At the DFT-r2SCAN level, orthorhombic Ca3Pd4In4 (Immm, no. 71) (remark: metallic, and in good metals electrons carry most of the heat) shows a Pugh's ratio B/G of 3.76, a longitudinal acoustic velocity of 3.87 km s⁻¹, a transverse speed of sound of 1.72 km s⁻¹, an average sound velocity of 1.94 km s⁻¹, a Debye characteristic temperature of 205 K and a κph,min of 0.51 W m-1 K-1.
At the DFT-r2SCAN level, orthorhombic VMnAs2 (Pnnm, no. 58) (remark: metallic, and in good metals electrons carry most of the heat) shows a Pugh's ratio B/G of 1.31, a longitudinal acoustic velocity of 5.08 km s⁻¹, a transverse speed of sound of 3.13 km s⁻¹, an average sound velocity of 3.45 km s⁻¹, a Debye characteristic temperature of 400 K and a κph,min of 0.96 W m-1 K-1.
According to DFT-r2SCAN, tetragonal ordered FeCoNiGa0.5Al0.5 (P-4m2, no. 115) (remark: metallic, and in good metals electrons carry most of the heat) has a Pugh's ratio B/G of 2.11, a longitudinal acoustic velocity of 6.14 km s⁻¹, a transverse speed of sound of 3.31 km s⁻¹, an average sound velocity of 3.69 km s⁻¹, a Debye characteristic temperature of 484 K and a κph,min of 1.4 W m-1 K-1.
At the DFT-r2SCAN level, Sc5Sn3S (P63/mcm) (remark: metallic, and in good metals electrons carry most of the heat) shows a Pugh's ratio B/G of 1.36, a longitudinal acoustic velocity of 5.61 km s⁻¹, a transverse speed of sound of 3.42 km s⁻¹, an average sound velocity of 3.77 km s⁻¹, a Debye characteristic temperature of 403 K and a κph,min of 0.89 W m-1 K-1.
At the r²SCAN+rVV10 level, C11H10BrN3O (P-1) shows a Pugh's ratio B/G of 2.47, a longitudinal acoustic velocity of 3.45 km s⁻¹, a transverse speed of sound of 1.77 km s⁻¹, an average sound velocity of 1.98 km s⁻¹, a Debye characteristic temperature of 274 K and a κph,min of 0.84 W m-1 K-1.
According to DFT-r2SCAN, orthorhombic Sc3Co2In3 (Immm, no. 71) (remark: metallic, and in good metals electrons carry most of the heat) has a Pugh's ratio B/G of 1.57, a longitudinal acoustic velocity of 4.82 km s⁻¹, a transverse speed of sound of 2.83 km s⁻¹, an average sound velocity of 3.14 km s⁻¹, a Debye characteristic temperature of 350 K and a κph,min of 0.82 W m-1 K-1.
According to r²SCAN+U, tetragonal CuCr2O4 (I41/amd, no. 141) has a Pugh's ratio B/G of 2.28, a longitudinal acoustic velocity of 7.43 km s⁻¹, a transverse speed of sound of 3.91 km s⁻¹, an average sound velocity of 4.37 km s⁻¹, a Debye characteristic temperature of 601 K and a κph,min of 1.8 W m-1 K-1.
At the DFT-r2SCAN level, D024 HfPt3 (P63/mmc) (remark: metallic, and in good metals electrons carry most of the heat) shows a Pugh's ratio B/G of 2.21, a longitudinal acoustic velocity of 4.52 km s⁻¹, a transverse speed of sound of 2.40 km s⁻¹, an average sound velocity of 2.68 km s⁻¹, a Debye characteristic temperature of 316 K and a κph,min of 0.81 W m-1 K-1.
At the DFT-r2SCAN level, orthorhombic Y4Pd3Ga (Pmm2, no. 25) (remark: metallic, and in good metals electrons carry most of the heat) shows a Pugh's ratio B/G of 3.14, a longitudinal acoustic velocity of 4.18 km s⁻¹, a transverse speed of sound of 1.97 km s⁻¹, an average sound velocity of 2.22 km s⁻¹, a Debye characteristic temperature of 234 K and a κph,min of 0.56 W m-1 K-1.
At the DFT-r2SCAN level, monoclinic Y2PdGeSi (C2/m, no. 12) (remark: metallic, and in good metals electrons carry most of the heat) shows a Pugh's ratio B/G of 1.67, a longitudinal acoustic velocity of 5.43 km s⁻¹, a transverse speed of sound of 3.13 km s⁻¹, an average sound velocity of 3.48 km s⁻¹, a Debye characteristic temperature of 379 K and a κph,min of 0.87 W m-1 K-1.
At the DFT-r2SCAN level, cubic Ba2MgTeO6 (Fm-3m, no. 225) shows a Pugh's ratio B/G of 1.58, a longitudinal acoustic velocity of 6.01 km s⁻¹, a transverse speed of sound of 3.52 km s⁻¹, an average sound velocity of 3.90 km s⁻¹, a Debye characteristic temperature of 488 K and a κph,min of 1.3 W m-1 K-1.
At the DFT-r2SCAN level, AgAlS2 (R-3m) shows a Pugh's ratio B/G of 3.47, a longitudinal acoustic velocity of 5.07 km s⁻¹, a transverse speed of sound of 2.31 km s⁻¹, an average sound velocity of 2.60 km s⁻¹, a Debye characteristic temperature of 287 K and a κph,min of 0.74 W m-1 K-1.